Simulation summary

DFT-r2SCAN predicts that Al4NP2As (Pmm2) (+1% strain along [001], no Poisson relaxation) has a calculated smallest valence-to-conduction band gap at the same k-point of 1.163 eV.
evGW0@r2SCAN gives NaLi2WO3F3 (R3) a calculated bandgap energy of 8.3 eV.
DFT-PBEsol predicts that the cesium iridium telluride CsIrTe2 (R-3m) (uniaxial strain ∥ [0001]: +0.75%) (remark: doubtful) has a static dielectric constant κ of 16.
r2SCAN+SOC gives Li2LaPd2 (Fmmm) a DOS within ~0.4 eV of E_F of 0.379 states/eV per atom.